Calculated properties

Task: estimate the DFT-r2SCAN result for In(SeO3)F (P21/m) (remark: without LO-TO splitting).
Answer: maximum zone-center phonon frequency (no LO-TO splitting) 866 cm⁻¹

Q: What does r2SCAN+U give for NiRuF6 (R-3) (remark: without LO-TO splitting)?
A: The maximum zone-center phonon frequency (no LO-TO splitting) is 627 cm⁻¹.

Q: What does DFT-r2SCAN give for PuS2 (P4/nmm) (remark: has imaginary modes; without LO-TO splitting)?
A: The maximum zone-center phonon frequency (no LO-TO splitting) is 290 cm⁻¹.

Task: estimate the DFT-r2SCAN result for Mg2CdS3 (Fdd2) (remark: without LO-TO splitting).
Answer: maximum zone-center phonon frequency (no LO-TO splitting) 384 cm⁻¹

Task: estimate the DFT-r2SCAN result for cubic CsPbF3 (Pm-3m) (remark: has imaginary modes; without LO-TO splitting).
Answer: maximum zone-center phonon frequency (no LO-TO splitting) 160 cm⁻¹

Q: What does r2SCAN+U give for Li2NiO3 (C2/m) (remark: without LO-TO splitting)?
A: The maximum zone-center phonon frequency (no LO-TO splitting) is 651 cm⁻¹.

Q: What does DFT-r2SCAN give for MgAl2TiO6 (R3) (remark: without LO-TO splitting)?
A: The maximum zone-center phonon frequency (no LO-TO splitting) is 729 cm⁻¹.

Task: estimate the r2SCAN+U result for SrSnVO5 (C2/c) (remark: without LO-TO splitting).
Answer: maximum zone-center phonon frequency (no LO-TO splitting) 820 cm⁻¹

Q: What does DFT-r2SCAN give for CuSeF6 (P-1) (remark: has imaginary modes; without LO-TO splitting)?
A: The maximum zone-center phonon frequency (no LO-TO splitting) is 539 cm⁻¹.

Q: What does DFT-r2SCAN give for CuGeTeO6 (C2/c) (remark: without LO-TO splitting)?
A: The maximum zone-center phonon frequency (no LO-TO splitting) is 727 cm⁻¹.

Q: What does DFT-r2SCAN give for BaLu2O4 (Fd-3m) (remark: without LO-TO splitting)?
A: The maximum zone-center phonon frequency (no LO-TO splitting) is 593 cm⁻¹.

Task: estimate the r2SCAN+rVV10 result for Sr3GeSe4 (Pmm2) (remark: without LO-TO splitting).
Answer: maximum zone-center phonon frequency (no LO-TO splitting) 186 cm⁻¹

Q: What does r2SCAN+rVV10 give for Tl2ZrSe3 (P21/m) (remark: without LO-TO splitting)?
A: The maximum zone-center phonon frequency (no LO-TO splitting) is 227 cm⁻¹.

Q: What does DFT-r2SCAN give for CsCl-type LaHg (Pm-3m) (remark: without LO-TO splitting)?
A: The maximum zone-center phonon frequency (no LO-TO splitting) is 77 cm⁻¹.

Q: What does DFT-r2SCAN give for SmCoGe2 (Cmcm) (remark: without LO-TO splitting)?
A: The maximum zone-center phonon frequency (no LO-TO splitting) is 310 cm⁻¹.

Task: estimate the DFT-r2SCAN result for B2 ScRu (Pm-3m) (remark: without LO-TO splitting).
Answer: maximum zone-center phonon frequency (no LO-TO splitting) 214 cm⁻¹

Task: estimate the DFT-r2SCAN result for calcite-type GaBO3 (remark: without LO-TO splitting).
Answer: maximum zone-center phonon frequency (no LO-TO splitting) 1251 cm⁻¹

Task: estimate the DFT-r2SCAN result for InAlF6 (P-31c) (remark: without LO-TO splitting).
Answer: maximum zone-center phonon frequency (no LO-TO splitting) 719 cm⁻¹

Q: What does r2SCAN+U give for La3TiO6 (Cmc21) (remark: has imaginary modes; without LO-TO splitting)?
A: The maximum zone-center phonon frequency (no LO-TO splitting) is 611 cm⁻¹.

Q: What does DFT-r2SCAN give for Mg2SnGeP4 (I-4) (remark: without LO-TO splitting)?
A: The maximum zone-center phonon frequency (no LO-TO splitting) is 381 cm⁻¹.

Q: What does r2SCAN+rVV10 give for AgMgZn2Se4 (I-42m) (remark: without LO-TO splitting)?
A: The maximum zone-center phonon frequency (no LO-TO splitting) is 296 cm⁻¹.

Task: estimate the r2SCAN+rVV10 result for Ca6Te5 (C2/m) (remark: without LO-TO splitting).
Answer: maximum zone-center phonon frequency (no LO-TO splitting) 221 cm⁻¹

Q: What does r2SCAN+rVV10 give for YAlSe3 (Pm) (remark: without LO-TO splitting)?
A: The maximum zone-center phonon frequency (no LO-TO splitting) is 419 cm⁻¹.

Q: What does r2SCAN+rVV10 give for BaSb2O4 (C2/m) (remark: without LO-TO splitting)?
A: The maximum zone-center phonon frequency (no LO-TO splitting) is 737 cm⁻¹.